First-principles data

* amorphous Si<sub>3</sub>N<sub>4</sub> with NH<sub>2</sub> and NH surface densities of 4.3 and 4.3 nm⁻², respectively, surface Si atom (bonded to 4 N, and to N of the adsorbate; 1.7 Å below the adsorbate-free surface's top heavy atom) beside intact adsorbed N2H4, surface concentration Γ = 0.86 nm⁻²: HSE06 ΔSCF on r2SCAN+rVV10 geometries (remark: its lab check passed, but had no case like this; one small patch, and a learned potential made the glass; the surface is metastable, as it has a lower form) Si 2p3/2 core-electron binding energy (CEBE) from the adsorbate-free substrate's vacuum level on a scale anchored to one measured line 105.44 eV, ΔBE(Si 2p3/2) vs. the substrate peak 0.17 eV
* bare NiSi(010), in the setting Pnma, whose b is the shortest axis, surface Si atom (bonded to 4 Ni and Si, and to C of the adsorbate; level with the adsorbate-free surface's top heavy atom) beside intact adsorbed HCOOH, coverage 0.89 per nm²: RPBE ΔSCF on r2SCAN+rVV10 geometries (remark: its lab check passed, but had no case like this; the thin slab distorts; the surface is metastable, as it has a lower form) E<sub>B</sub>(Si 2p3/2) (E<sub>F</sub> = 0, calibrated to one experimental line) 99.30 eV, ΔBE(Si 2p3/2) vs. the substrate peak -0.37 eV
* adsorbate-free Si(100) with buckled Si-Si dimers in a p(2×2) arrangement, surface Si atom (bonded to 3 Si, and to O of the adsorbate; 0.4 Å below the adsorbate-free surface's top heavy atom) beside reacted Si(OEt)4 (split into C6H15O3Si (on Si) and C2H5O (on Si)), surface concentration Γ = 0.85 nm⁻²: PBEsol ΔSCF on r2SCAN+rVV10 geometries (remark: its lab check passed, but had no case like this; other products may be lower) Si 2p3/2 core-electron binding energy (CEBE) from the adsorbate-free substrate's vacuum level on a scale anchored to one measured line 105.56 eV, ΔBE(Si 2p3/2) vs. the substrate peak 1.22 eV
* amorphous SiO<sub>2</sub> surface with OH at an areal density of 4.1 nm⁻², Si atom (in C6H16NSi; bonded to 2 H and N, and to O of the surface) of reacted SiH3(NiPr2) (split into C6H16NSi (on O) and H (on Si)), surface concentration Γ = 0.69 nm⁻²: r2SCAN ΔSCF on r2SCAN+rVV10 geometries (remark: its lab check passed, but had no case like this; one small patch, and a learned potential made the glass; the surface is metastable, as it has a lower form; other products may be lower) Si 2p3/2 core-electron binding energy (CEBE) from the adsorbate-free substrate's vacuum level on a scale anchored to one measured line 107.51 eV, ΔBE(Si 2p3/2) vs. the substrate peak -1.35 eV, initial-state component of the Si 2p3/2 binding energy shift with respect to the substrate line -1.15 eV, final-state (screening) contribution to the Si 2p3/2 binding energy shift from the substrate line -0.20 eV